{"compound": "V4BaO9", "space_group": "P2/c", "method": "r²SCAN+U", "shear modulus [GPa]": 52.5, "modulus of elasticity in tension [GPa]": 132}
{"compound": "Cs2BaSe2O6", "space_group": "R-3m", "method": "diffusion Monte Carlo on cohesion (with LDA's fixed nodes)", "E_coh (DMC) [eV/atom]": 4.01}
{"compound": "La3Ge", "space_group": "P42/n", "system": "(111) surface", "method": "DFT-PBEsol", "work function φ [eV]": 2.84}
{"compound": "Li2SnGeS4", "space_group": "I-42m", "method": "DFT-HSE06", "theoretical band-gap energy [eV]": 2.41}
{"compound": "Ni5Fe7", "space_group": "P4/mmm", "method": "DFT-r2SCAN", "formation energy from the elements [eV/atom]": -0.07}
{"compound": "K4ZnAs2", "space_group": "R-3m", "method": "r²SCAN+rVV10", "theoretical band-gap energy [eV]": 1.11}
{"compound": "SnGd4Se3", "space_group": "I4/mmm", "method": "DFT-HSE06", "ρ [g/cm3]": 7.75, "energy above the lowest-energy combination of other phases [meV/atom]": -3}
{"compound": "ordered Hg0.75Zn0.25Te", "space_group": "I-42m", "method": "DFT-r2SCAN", "ρ [g/cm3]": 7.28, "energy above the lowest-energy combination of other phases [meV/atom]": 5, "cohesive energy [eV/atom]": 1.78, "density of states at the Fermi level [per eV per atom]": 0.00}
{"compound": "Sn2NiY3", "space_group": "Pnma", "method": "DFT-r2SCAN", "formation energy from the elements [eV/atom]": -0.77}
{"compound": "SnHgAg2Se2S2", "space_group": "C2", "method": "r²SCAN+rVV10", "total magnetic moment per atom [μB/atom]": 0.00}
{"compound": "GaTa5B2", "space_group": "I4/mcm", "method": "DFT-r2SCAN", "formation energy from the elements [eV/atom]": -0.57}
{"compound": "AlCu2BS4", "space_group": "I-4", "method": "r²SCAN+rVV10", "cell volume per atom [Å³ per atom]": 16.0}
{"compound": "Mg2BaO3", "space_group": "C2/m", "method": "DFT-r2SCAN", "ρ [g/cm3]": 4.10, "energy above the lowest-energy combination of other phases [meV/atom]": 210, "cohesive energy [eV/atom]": 5.02}
{"compound": "GaMnFe2", "space_group": "Immm", "system": "(112) surface plane", "method": "DFT-r2SCAN", "work function φ [eV]": 4.48}
{"compound": "In2TeS4", "space_group": "I-4", "method": "r²SCAN+rVV10", "gravimetric O2 uptake in the first step [%]": 39.5}
{"compound": "CdSiAsP", "space_group": "Cc", "method": "DFT-r2SCAN", "ρ [g/cm3]": 4.55, "energy above the lowest-energy combination of other phases [meV/atom]": 3, "cohesive energy [eV/atom]": 3.24}
{"compound": "GaScO3", "space_group": "C2/m", "method": "DFT-HSE06", "theoretical direct gap E_g^dir [eV]": 5.33}
{"compound": "silver tetrathioarsenate (Ag3AsS4)", "space_group": "Pmn21", "method": "the Wannier-Mott model (on r²SCAN's masses and permittivity)", "remark": "by the Wannier-Mott model", "theoretical excitonic binding energy entering the optical bandgap [eV]": 0.04}
{"compound": "SnAu2Sc2", "space_group": "P4/mbm", "method": "the RPA on the bulk modulus (on r²SCAN's orbitals)", "RPA bulk modulus [GPa]": 110.3}
{"compound": "Pd5Mn", "space_group": "Cmmm", "method": "DFT-r2SCAN", "K_0 [GPa]": 170}
{"compound": "V2Ru3In", "space_group": "P-3m1", "system": "(10-11) surface", "method": "DFT-r2SCAN", "surface energy per unit area [J m⁻²]": 1.98}
{"compound": "Y3Co3Ga8", "space_group": "Immm", "method": "DFT-r2SCAN", "ρ [g/cm3]": 6.97, "energy above the lowest-energy combination of other phases [meV/atom]": 44, "cohesive energy [eV/atom]": 4.03, "density of states at the Fermi level [per eV per atom]": 0.31}
{"compound": "MnZnS2", "space_group": "P3m1", "method": "r²SCAN+U", "ρ [g/cm3]": 3.66, "energy above the lowest-energy combination of other phases [meV/atom]": 16}
{"compound": "GaKTe2", "space_group": "I-42d", "system": "(110) surface plane", "method": "r²SCAN+rVV10", "ionisation energy [eV]": 4.93}
{"compound": "yttrium disulfide (YS2)", "space_group": "C2/m", "method": "r²SCANh", "theoretical direct gap E_g^dir [eV]": 3.10, "theoretical electronic band gap E_g with SOC included [eV]": 2.83, "ρ [g/cm3]": 3.69, "energy above the lowest-energy combination of other phases [meV/atom]": 2, "experimental value": "YS2 (phase not stated): density 4.35 g/cm³ (x-ray)"}
{"compound": "rock-salt LuSe", "space_group": "Fm-3m", "method": "DFT-r2SCAN", "ρ [g/cm3]": 9.49, "energy above the lowest-energy combination of other phases [meV/atom]": 61, "density of states at the Fermi level [per eV per atom]": 0.46}
{"compound": "Ba2Ti6O13", "space_group": "C2/m", "method": "DFT-r2SCAN", "cell volume per atom [Å³ per atom]": 12.7}
{"compound": "Sc3PbN2", "space_group": "P63/mmc", "method": "r²SCAN+rVV10", "cell volume per atom [Å³ per atom]": 15.2}
{"compound": "α-diboron trioxide", "method": "derived from r²SCAN and from diffusion Monte Carlo on cohesion (with LDA's fixed nodes)", "DMC cohesive energy density [eV/Å³]": 0.729}
{"compound": "GaTiMn2", "space_group": "P4/mmm", "method": "DFT-r2SCAN", "K_0 [GPa]": 108}
{"compound": "BeZnSi2N4", "space_group": "I-4", "method": "DFT-HSE06", "theoretical band-gap energy [eV]": 4.79}
{"compound": "AlY5Se4", "space_group": "I4/m", "system": "(110) surface plane", "method": "DFT-r2SCAN", "surface energy per unit area [J m⁻²]": 0.77}